[r2SCAN] InAlPAs [R3m] (remark: doubtful: it includes the strain energy of another functional's geometry): energy of formation = -0.48 eV/atom
[r2SCAN] zinc germanium nitride [R-3m] (remark: doubtful: it includes the strain energy of another functional's geometry): energy of formation = 0.10 eV/atom
[PBE] Cr3PO7 [R3m]: energy of formation = -1.92 eV/atom
[r2SCAN] WMoGeSi3 [Amm2]: energy of formation = -0.27 eV/atom
[LDA] Cr2Se3 [R-3]: energy of formation = -0.49 eV/atom; vs experiment: Cr2Se3 (phase not stated): formation enthalpy -268 kJ/mol (derived from transport rate data, chemical transport rates)
[SCAN] KScZr2O6 [Pmm2]: energy of formation = -3.38 eV/atom
[PBE] Na3CuI4 [R-3m]: energy of formation = -1.00 eV/atom
[PET-OMAD-S (machine-learned potential)] Pt3PdGeSi3 [Pm]: energy of formation = -0.66 eV/atom
[PBEsol] Mg2STe [P3m1]: energy of formation = -1.07 eV/atom
[PBE] Tb3Fe2Cu2Pb4 [C2/m]: energy of formation = -0.16 eV/atom
[optB86b-vdW] GeVCSn [Pmm2] (remark: doubtful: it includes the strain energy of another functional's geometry): energy of formation = 0.52 eV/atom
[MACE-MPA-0 (machine-learned potential)] HgZnOS [P3m1]: energy of formation = -0.51 eV/atom